Computed values

With RPBE, we obtain for diffusive transport of zinc along the Σ3[11̄0](111) symmetric tilt GB in molybdenum (bcc) (remark: the same calculation in r2SCAN missed its lab check) an energy of the substitutional Zn above the most stable state of Zn there of 0.00 eV, an energy of the pair of substitutional Zn and a vacancy on Mo sites above the most stable state of Zn there of 0.61 eV and an energy of the Zn interstitial or interstitialcy above the most stable state of Zn there of 0.32 eV.